AM05 gives trigonal TiNb2S4Se2 in P-3m1 (remark: doubtful: it includes the strain energy of another functional's geometry) a formation energy from the elements of -1.08 eV atom⁻¹.